With DFT-PBE, we obtain for ZrHfO4 [P-4m2] an average high-frequency dielectric constant of 5.256.

As measured, unstrained Tl3AsSe3 (R3m) has a refractive index of 3.15 (single crystal, at 3390 nm, light polarisation listed as perpendicular, [100] acoustic wave). With DFT-PBE, we obtain for Tl3AsSe3 [R3m] (-2% (10-10) biaxial strain) (remark: doubtful) an average high-frequency dielectric constant of 10.85 and a polarization-averaged long-wavelength refractive index of 3.293.

With DFT-PBEsol, we obtain for Mg3PAs [Pmm2] (+1% (001) biaxial strain) (remark: doubtful) an average high-frequency dielectric constant of 8.146.

When AlN (P63mc) is measured, the electronic permittivity is 4.6 and the refractive index is 2.19 (at 589 nm). With PBE+D3(BJ), we obtain for layered hexagonal AlN (P63/mmc starting geometry) an average high-frequency dielectric constant of 4.615, a polarization-averaged long-wavelength refractive index of 2.148 and a linear birefringence (e-ray index minus o-ray index) of 0.108.

Calculations on β-NaFeO2-type MgSiN2 with r2SCAN+D3(BJ)-ATM yield an average high-frequency dielectric constant of 4.087.

Experimentally, unstrained AlSb (cubic, F-43m) has an electronic permittivity of 10.2. Calculations on wurtzite AlSb [P6_3mc] (sheared by +4.5% between the [1-100] and [0001] axes) with DFT-PBEsol (remark: doubtful) yield an average high-frequency dielectric constant of 11.81.

Calculations on Cs3Bi2Br9 [P-3m1] (+4.5% uniaxial strain along [1-100]) with DFT-PBEsol yield an average high-frequency dielectric constant of 4.102 and a polarization-averaged long-wavelength refractive index of 2.025.

Calculations on PbSiC2 [P3m1] with DFT-PBE (remark: doubtful) yield an average high-frequency dielectric constant of 11.05.